crystal & system & functional & remark & result \\
\hline
bare Ru(0001) surface & reaction Ru(EtCp)2 → C14H17Ru* + H* (by C-H scission; Ru(EtCp)2 = bis(ethylcyclopentadienyl)ruthenium) at a full inhibitor layer of pivalic acid (bound by tBuCOOH → C5H9O2* + ½ H2; 3.8 per nm²), less one molecule per cell,, 1.57 nm² cell & r2SCAN+rVV10 & not checked against measurements; the inhibitors move aside, over an unknown barrier & reaction energy (from the separated reactants to the adsorbed products) -0.61 eV \\
interstitial H at the Si-terminated NiSi$_2$(111) ∥ Ta-terminated WC-prototype TaN(0001) coincidence interface & one solute atom per 0.88 nm², matched at 7:12 surface cells, rotated by 10.9°, TaN strained by -1% and -1% & r2SCAN meta-GGA & not checked against measurements; an idealized interface, with no sites tried inside the TaN; the host has moments that may be an artifact; the conductor would break within itself first & free-surface segregation energy from an interstitial site in bulk NiSi2 (negative if bound) (solute on the NiSi2 fracture surface) -2.11 eV \\
gas-phase dissociation ZrMe2 → ZrMe + CH3 & - & CCSD(T)//ωB97X-D3(BJ) & not checked against measurements; a ground state's spin is unsure; spin-contaminated & bond dissociation energy at 0 K 2.84 eV \\
the reaction Mo(CH2CHCH2)(CO)2* → Mo(CO)2* + CH2CHCH2* on Mo(321) & - & rev-vdW-DF2 & this method puts whole depositions too far uphill & reaction energy (each species adsorbed separately) -0.15 eV \\